Simulation summary

- ordered Ga₀.₅Al₀.₅Sb (Pmn2₁): DFT-LDA (remark: without LO-TO splitting) top optical phonon 321 cm-1